Relaxed structures from a DFT study of a neutral Ga atom on Ge's site in clean Ge(001)-2×1, strained by −3.0% in its plane

They can include metastable forms and reference structures, such as a clean host or a free molecule. Learned potentials proposed many of the starting structures, and made any amorphous part.

A slab (GaGe111H16), relaxed in r2SCAN+rVV10 with the first 32 atoms held:
128
Lattice="10.975 0 0 0 10.975 0 0 0 32.5" pbc="T T F"
H 3.304 0.56 6
H 8.791 0.56 6
H 4.928 2.184 6
H 10.415 2.184 6
H 0.56 3.304 6
H 6.047 3.304 6
H 2.184 4.928 6
H 7.671 4.928 6
H 3.304 6.047 6
H 8.791 6.047 6
H 4.928 7.671 6
H 10.415 7.671 6
H 0.56 8.791 6
H 6.047 8.791 6
H 2.184 10.415 6
H 7.671 10.415 6
Ge 4.116 1.372 7.026
Ge 9.603 1.372 7.026
Ge 1.372 4.116 7.026
Ge 6.859 4.116 7.026
Ge 4.116 6.859 7.026
Ge 9.603 6.859 7.026
Ge 1.372 9.603 7.026
Ge 6.859 9.603 7.026
Ge 0 0 8.47
Ge 5.487 0 8.47
Ge 2.744 2.744 8.47
Ge 8.231 2.744 8.47
Ge 0 5.487 8.47
Ge 5.487 5.487 8.47
Ge 2.744 8.231 8.47
Ge 8.231 8.231 8.47
Ge 1.371 1.372 9.904
Ge 6.859 1.374 9.909
Ge 4.118 4.114 9.909
Ge 9.601 4.117 9.903
Ge 1.373 6.86 9.91
Ge 6.861 6.857 9.903
Ge 4.115 9.602 9.904
Ge 9.603 9.604 9.91
Ge 2.744 0 11.347
Ge 10.971 2.744 11.344
Ge 5.487 8.227 11.344
Ge 8.232 0.004 11.357
Ge 5.488 2.744 11.362
Ge 2.748 5.488 11.357
Ge 8.231 5.487 11.351
Ge 0 8.231 11.359
Ge 4.109 1.365 12.796
Ge 9.605 1.381 12.797
Ge 1.367 4.111 12.783
Ge 6.864 4.12 12.799
Ge 4.125 6.86 12.797
Ge 9.6 6.857 12.796
Ge 1.376 9.608 12.795
Ge 6.855 9.598 12.783
Ge 0.009 0.012 14.247
Ge 2.732 2.742 14.237
Ge 10.971 5.474 14.239
Ge 2.75 8.235 14.245
Ge 8.223 8.233 14.238
Ge 5.48 10.956 14.238
Ge 8.235 2.75 14.255
Ge 5.499 5.497 14.257
Ge 1.374 1.378 15.708
Ge 6.837 1.37 15.661
Ge 4.121 4.098 15.662
Ge 9.597 4.133 15.705
Ge 1.371 6.854 15.664
Ge 6.884 6.86 15.706
Ge 4.114 9.597 15.708
Ge 9.603 9.608 15.664
Ge 8.228 0.01 17.106
Ge 5.507 2.761 17.116
Ge 2.753 5.484 17.104
Ge 0.004 8.236 17.11
Ge 2.744 0 17.172
Ge 10.965 2.747 17.168
Ge 8.217 5.473 17.182
Ge 5.491 8.221 17.168
Ge 4.146 1.397 18.557
Ge 9.572 1.359 18.589
Ge 1.392 4.14 18.573
Ga 6.837 4.097 18.572
Ge 4.104 6.825 18.587
Ge 9.624 6.876 18.558
Ge 1.349 9.586 18.575
Ge 6.88 9.626 18.574
Ge 5.545 0.062 20.031
Ge 8.196 2.745 20.03
Ge 2.767 2.76 20.017
Ge 5.444 5.409 20.037
Ge 0.047 5.54 20.032
Ge 2.73 8.213 20.024
Ge 8.244 8.237 20.02
Ge 10.916 10.922 20.038
Ge 1.353 1.361 21.367
Ge 9.628 4.118 21.376
Ge 6.819 6.842 21.371
Ge 4.14 9.621 21.367
Ge 6.902 1.394 21.565
Ge 4.082 4.105 21.563
Ge 1.396 6.881 21.56
Ge 9.568 9.573 21.561
Ge 2.744 0.001 22.796
Ge 0.017 2.75 22.828
Ge 8.231 5.49 22.795
Ge 5.493 8.245 22.824
Ge 5.482 2.74 23.034
Ge 10.973 8.229 23.044
Ge 2.735 5.487 23.059
Ge 8.226 10.967 23.06
Ge 4.152 1.232 24.408
Ge 9.759 1.313 24.42
Ge 6.813 4.257 24.4
Ge 9.639 6.716 24.414
Ge 4.267 6.805 24.422
Ge 1.331 9.749 24.403
Ge 6.71 9.661 24.447
Ge 1.222 4.181 24.451
Ge 2.047 2.063 25.245
Ge 8.922 3.428 25.23
Ge 7.53 7.538 25.246
Ge 3.441 8.92 25.236
Ge 0.387 0.366 26.091
Ge 10.572 5.117 26.098
Ge 5.868 5.847 26.087
Ge 5.092 10.615 26.097

A slab (GaGe111H16), relaxed in r2SCAN+rVV10 with the first 32 atoms held:
128
Lattice="10.975 0 0 0 10.975 0 0 0 32.5" pbc="T T F"
H 3.304 0.56 6
H 8.791 0.56 6
H 4.928 2.184 6
H 10.415 2.184 6
H 0.56 3.304 6
H 6.047 3.304 6
H 2.184 4.928 6
H 7.671 4.928 6
H 3.304 6.047 6
H 8.791 6.047 6
H 4.928 7.671 6
H 10.415 7.671 6
H 0.56 8.791 6
H 6.047 8.791 6
H 2.184 10.415 6
H 7.671 10.415 6
Ge 4.116 1.372 7.026
Ge 9.603 1.372 7.026
Ge 1.372 4.116 7.026
Ge 6.859 4.116 7.026
Ge 4.116 6.859 7.026
Ge 9.603 6.859 7.026
Ge 1.372 9.603 7.026
Ge 6.859 9.603 7.026
Ge 0 0 8.47
Ge 5.487 0 8.47
Ge 2.744 2.744 8.47
Ge 8.231 2.744 8.47
Ge 0 5.487 8.47
Ge 5.487 5.487 8.47
Ge 2.744 8.231 8.47
Ge 8.231 8.231 8.47
Ge 1.372 1.372 9.904
Ge 6.858 1.368 9.906
Ge 4.115 4.115 9.913
Ge 9.607 4.117 9.899
Ge 1.368 6.858 9.906
Ge 6.86 6.86 9.907
Ge 4.117 9.607 9.899
Ge 9.603 9.603 9.91
Ge 8.229 5.472 11.349
Ge 5.472 8.229 11.349
Ge 2.746 0.002 11.353
Ge 0.002 2.746 11.353
Ge 5.503 2.747 11.361
Ge 2.747 5.503 11.361
Ge 10.973 8.228 11.365
Ge 8.228 10.973 11.365
Ge 4.111 1.378 12.795
Ge 9.608 1.376 12.796
Ge 1.377 4.111 12.795
Ge 6.842 4.142 12.796
Ge 4.142 6.842 12.796
Ge 9.588 6.854 12.795
Ge 1.376 9.608 12.796
Ge 6.854 9.588 12.795
Ge 8.232 2.765 14.232
Ge 10.97 5.483 14.242
Ge 2.765 8.232 14.232
Ge 5.483 10.97 14.242
Ge 0.004 0.004 14.251
Ge 2.737 2.737 14.265
Ga 5.493 5.493 14.256
Ge 8.215 8.215 14.265
Ge 1.367 1.366 15.703
Ge 6.858 1.385 15.659
Ge 4.127 4.128 15.652
Ge 9.598 4.123 15.702
Ge 6.839 6.839 15.698
Ge 1.384 6.859 15.659
Ge 4.124 9.597 15.702
Ge 9.6 9.601 15.66
Ge 8.226 0.002 17.104
Ge 5.467 2.744 17.107
Ge 2.743 5.467 17.106
Ge 0.002 8.227 17.104
Ge 10.972 2.748 17.165
Ge 8.232 5.507 17.169
Ge 5.508 8.231 17.169
Ge 2.748 10.972 17.165
Ge 4.14 1.388 18.585
Ge 9.576 1.354 18.573
Ge 1.387 4.14 18.585
Ge 6.84 4.092 18.564
Ge 4.092 6.839 18.563
Ge 9.632 6.879 18.585
Ge 1.355 9.577 18.574
Ge 6.879 9.631 18.585
Ge 5.504 0.017 20.039
Ge 8.173 2.693 20.034
Ge 2.796 2.796 20.034
Ge 0.017 5.504 20.039
Ge 5.47 5.471 20.016
Ge 2.694 8.172 20.033
Ge 8.287 8.287 20.035
Ge 10.957 10.958 20.019
Ge 1.386 1.39 21.372
Ge 9.579 4.099 21.38
Ge 6.874 6.877 21.371
Ge 4.096 9.581 21.38
Ge 6.835 1.351 21.571
Ge 4.143 4.142 21.562
Ge 1.352 6.834 21.571
Ge 9.631 9.63 21.565
Ge 2.738 -0.001 22.807
Ge 10.973 2.744 22.808
Ge 8.224 5.489 22.811
Ge 5.486 8.228 22.812
Ge 8.234 0.001 23.049
Ge 0.002 8.231 23.048
Ge 5.487 2.747 23.051
Ge 2.749 5.485 23.051
Ge 3.969 1.416 24.416
Ge 9.559 1.518 24.423
Ge 1.423 3.964 24.42
Ge 7.004 4.069 24.426
Ge 9.457 6.905 24.418
Ge 4.072 7.002 24.426
Ge 6.913 9.452 24.421
Ge 1.518 9.555 24.423
Ge 0.694 0.691 25.24
Ge 10.288 4.795 25.235
Ge 6.182 6.179 25.247
Ge 4.799 10.279 25.231
Ge 2.371 2.364 26.09
Ge 8.613 3.123 26.089
Ge 7.861 7.854 26.093
Ge 3.124 8.609 26.089

A slab (GaGe111H16), relaxed in r2SCAN+rVV10 with the first 32 atoms held:
128
Lattice="10.975 0 0 0 10.975 0 0 0 32.5" pbc="T T F"
H 3.304 0.56 6
H 8.791 0.56 6
H 4.928 2.184 6
H 10.415 2.184 6
H 0.56 3.304 6
H 6.047 3.304 6
H 2.184 4.928 6
H 7.671 4.928 6
H 3.304 6.047 6
H 8.791 6.047 6
H 4.928 7.671 6
H 10.415 7.671 6
H 0.56 8.791 6
H 6.047 8.791 6
H 2.184 10.415 6
H 7.671 10.415 6
Ge 4.116 1.372 7.026
Ge 9.603 1.372 7.026
Ge 1.372 4.116 7.026
Ge 6.859 4.116 7.026
Ge 4.116 6.859 7.026
Ge 9.603 6.859 7.026
Ge 1.372 9.603 7.026
Ge 6.859 9.603 7.026
Ge 0 0 8.47
Ge 5.487 0 8.47
Ge 2.744 2.744 8.47
Ge 8.231 2.744 8.47
Ge 0 5.487 8.47
Ge 5.487 5.487 8.47
Ge 2.744 8.231 8.47
Ge 8.231 8.231 8.47
Ge 1.372 1.372 9.904
Ge 6.858 1.368 9.906
Ge 4.115 4.114 9.913
Ge 9.607 4.117 9.899
Ge 1.368 6.858 9.906
Ge 6.86 6.86 9.907
Ge 4.117 9.607 9.899
Ge 9.603 9.603 9.91
Ge 8.229 5.472 11.349
Ge 5.472 8.229 11.349
Ge 2.746 0.002 11.353
Ge 0.001 2.746 11.353
Ge 5.503 2.747 11.361
Ge 2.747 5.503 11.361
Ge 10.973 8.228 11.365
Ge 8.228 10.973 11.365
Ge 4.112 1.377 12.795
Ge 9.608 1.376 12.796
Ge 1.377 4.112 12.795
Ge 6.842 4.143 12.796
Ge 4.142 6.842 12.796
Ge 9.588 6.854 12.795
Ge 1.376 9.608 12.796
Ge 6.854 9.588 12.795
Ge 8.225 2.759 14.23
Ge 10.964 5.477 14.243
Ge 2.758 8.226 14.23
Ge 5.477 10.964 14.243
Ge 0.011 0.011 14.252
Ge 2.743 2.743 14.263
Ga 5.5 5.5 14.257
Ge 8.221 8.221 14.264
Ge 1.375 1.374 15.704
Ge 6.852 1.379 15.66
Ge 4.134 4.134 15.65
Ge 9.59 4.115 15.702
Ge 6.848 6.847 15.698
Ge 1.378 6.853 15.659
Ge 4.115 9.589 15.702
Ge 9.606 9.607 15.659
Ge 8.227 0.003 17.103
Ge 5.465 2.744 17.106
Ge 2.744 5.467 17.106
Ge 0.001 8.227 17.104
Ge 10.973 2.748 17.166
Ge 8.232 5.507 17.169
Ge 5.507 8.231 17.169
Ge 2.748 10.972 17.166
Ge 4.143 1.383 18.586
Ge 9.581 1.35 18.574
Ge 1.384 4.144 18.584
Ge 6.834 4.096 18.563
Ge 4.096 6.835 18.564
Ge 9.636 6.874 18.585
Ge 1.349 9.581 18.573
Ge 6.875 9.636 18.584
Ge 8.209 2.731 20.02
Ge 2.758 2.759 20.022
Ge 5.433 5.433 20.029
Ge 2.73 8.21 20.02
Ge 8.249 8.25 20.021
Ge 10.921 10.92 20.033
Ge 5.543 0.054 20.052
Ge 0.055 5.542 20.052
Ge 1.35 1.356 21.374
Ge 9.612 4.134 21.378
Ge 6.838 6.844 21.37
Ge 4.129 9.617 21.378
Ge 6.888 1.403 21.571
Ge 4.091 4.089 21.562
Ge 1.405 6.886 21.571
Ge 9.578 9.576 21.565
Ge 2.74 0.002 22.808
Ge 10.968 2.743 22.809
Ge 8.224 5.492 22.809
Ge 5.483 8.227 22.81
Ge 8.234 -0.001 23.049
Ge 0.003 8.232 23.049
Ge 5.488 2.747 23.051
Ge 2.749 5.484 23.051
Ge 4.166 1.222 24.419
Ge 9.754 1.318 24.426
Ge 1.226 4.158 24.417
Ge 6.815 4.262 24.425
Ge 9.655 6.71 24.419
Ge 4.268 6.803 24.429
Ge 6.714 9.646 24.416
Ge 1.329 9.748 24.421
Ge 2.056 2.048 25.238
Ge 8.927 3.431 25.237
Ge 7.544 7.536 25.238
Ge 3.44 8.917 25.238
Ge 0.384 0.374 26.093
Ge 10.601 5.107 26.087
Ge 5.873 5.862 26.1
Ge 5.114 10.593 26.087
